r²SCAN run on a-InGaZnO4 (cooling rate 3 K/ps), O atom (bonded to 2 In and 1 Zn at 1.89 to 2.06 Å) (the higher in coupling of 2 such), defect-free quenched configuration #3 (remark: such values missed their lab check; a learned potential made the glass) finished: C_Q(¹⁷O) = 5.61 MHz, quadrupole asymmetry parameter η = 0.52